1. Pa-3 SrN2O6(111) on P63/mmc MoTe2(0001): r²SCAN+rVV10 with HSE06 band edges hole barrier from SrN2O6 into MoTe2 -4.67 eV, electron barrier from MoTe2 into SrN2O6 -0.0999 eV